formula, symmetry, method, calculated band gap [eV]
Ta3Mo5, Im-3m, r2SCAN+SOC, 0.00